With rev-vdW-DF2, we obtain for the (0001) face of β-tritin tetranitride (P63/m, no. 176) (6.9 Å slab) (remark: doubtful: it includes the strain energy of another functional's geometry) a specific surface energy of 1.6 J m⁻².